First-principles data

crystal  symmetry  case  method  remark  result
Zr2PdN  R-3m  on the lattice of Ti2PdN  r2SCAN  -  average nearest-neighbour interatomic distance 2.271 Å; avg. NN distance at the Zr site (3 neighbors) 2.132 Å
cassiterite (tin dioxide)  -  +1.5% shear, axes [100] and [001]  r2SCAN  -  average nearest-neighbour interatomic distance 2.062 Å; shortest Sn–neighbor distance in the first coordination shell 2.062 Å; longest Sn–X distance (X = first-shell neighbor) 2.076 Å
monoclinic Rb2H2Se  C2/c  in the Rb2H2Te lattice  r2SCAN  -  average nearest-neighbour interatomic distance 2.428 Å; avg. NN distance at the Se site (10 neighbors) 3.719 Å
rhombohedral MnPtF6  R-3  ε = +3% along [11-20], all other strain components zero  HSE06  -  average nearest-neighbour interatomic distance 1.954 Å; shortest Pt–neighbor distance in the first coordination shell 1.933 Å; longest Pt–X distance (X = first-shell neighbor) 1.937 Å
rhombohedral SrAgNiZn  R3m  in the SrIrNiZn lattice  r2SCAN  -  average nearest-neighbour interatomic distance 2.606 Å; avg. NN distance at the Ag site (6 neighbors) 2.487 Å
monoclinic BaZrAs2O8  C2/m  in the BaTiAs2O8 lattice  HSE06  -  average nearest-neighbour interatomic distance 1.791 Å; avg. NN distance at the Zr site (6 neighbors) 2.061 Å
cubic zinc sulfide  -  under biaxial strain of +1% in the (111) plane, other dimensions fixed  r2SCAN  -  average nearest-neighbour interatomic distance 2.344 Å; shortest S–neighbor distance in the first coordination shell 2.344 Å; longest S–X distance (X = first-shell neighbor) 2.350 Å
VPd3  Pm-3m  +2.4% biaxial strain in the (111) plane, other dimensions held  r2SCAN  not the ground state  average nearest-neighbour interatomic distance 2.763 Å; shortest Pd–neighbor distance in the first coordination shell 2.763 Å; longest Pd–X distance (X = first-shell neighbor) 2.807 Å
tetragonal BeMgCd2Te4  P-42m  under biaxial strain of +1.6% in the (001) plane, other dimensions fixed  r2SCAN  -  average nearest-neighbour interatomic distance 2.647 Å; shortest Te–neighbor distance in the first coordination shell 2.527 Å; longest Te–X distance (X = first-shell neighbor) 2.858 Å
rhombohedral KBe2BO3F2  R32  under biaxial strain of -2.25% in the (10-10) plane, other dimensions fixed  r2SCAN  -  average nearest-neighbour interatomic distance 1.576 Å; shortest F–neighbor distance in the first coordination shell 1.516 Å; longest F–X distance (X = first-shell neighbor) 1.516 Å
cubic Y3Mg  Pm-3m  in the Y3Al lattice  PBEsol  -  average nearest-neighbour interatomic distance 3.333 Å; avg. NN distance at the Mg site (12 neighbors) 3.333 Å
monoclinic Sr2H4SeS3  Cm  ε = -3% along [001], all other strain components zero  r²SCAN+D3(BJ)  -  average nearest-neighbour interatomic distance 1.690 Å; shortest S–neighbor distance in the first coordination shell 1.341 Å; longest S–X distance (X = first-shell neighbor) 1.342 Å
monoclinic silica  C2  under biaxial strain of -2.4% in the (010) plane, other dimensions fixed  HSE06  -  average nearest-neighbour interatomic distance 1.606 Å; shortest Si–neighbor distance in the first coordination shell 1.602 Å; longest Si–X distance (X = first-shell neighbor) 1.612 Å
rhombohedral OsAlCl6  R-3m  in the OsTlCl6 lattice  r2SCAN  -  average nearest-neighbour interatomic distance 2.273 Å; avg. NN distance at the Al site (14 neighbors) 3.647 Å
Be3ZnS2Se2  R3m  -4.5% biaxial strain in the (0001) plane, other dimensions held  r2SCAN  -  average nearest-neighbour interatomic distance 2.130 Å; shortest Be–neighbor distance in the first coordination shell 2.064 Å; longest Be–X distance (X = first-shell neighbor) 2.180 Å
hexagonal LaCuSi  P-6m2  in the LaZnSi lattice  r2SCAN  -  average nearest-neighbour interatomic distance 2.715 Å; avg. NN distance at the Cu site (3 neighbors) 2.430 Å